Simulation summary

AgMnLaGe2 (space group #119) / r2SCAN + spin-orbit coupling / MAE per unit volume: -0.47 MJ/m³ / magnetocrystalline anisotropy (MCA): -0.30 meV per magnetic atom / μ₀M_spin: 0.46 T